Calculated properties

bare TiN(100) versus amorphous SiO2 with 4.1 OH per nm², initial uptake of tricarbonyl(trimethylenemethane)ruthenium after the inhibitor ethanol (100 Pa; a layer with a one-molecule gap in each cell wherever it stays), precursor at 10 Pa / transition-state theory on optB88-vdW//r2SCAN+rVV10 (no better than guessing on published processes) (remark: r2SCAN+rVV10 missed its lab check on sticking probabilities; first steps on ideal surfaces, not a film's selectivity; one patch of a glass that a learned potential made; the limits are for a further step that takes 1 s or no time; the reference surface relaxed to a lower form; the slab has a lower form; this approach missed its lab check on selectivity; uptake on TiN(100) may be too low) / lower limit of lg(r_TiN(100)/r_SiO2) at 150 °C: -23.4 / lower limit of lg(r_TiN(100)/r_SiO2) at 250 °C: -21.4 / lower limit of lg(r_TiN(100)/r_SiO2) at 350 °C: -19.9 / upper limit of log10 of the uptake rate on TiN(100) over that on SiO2 at 150 °C: -14.5 / upper limit of log10 of the uptake rate on TiN(100) over that on SiO2 at 250 °C: -9.8 / upper limit of log10 of the uptake rate on TiN(100) over that on SiO2 at 350 °C: -6.3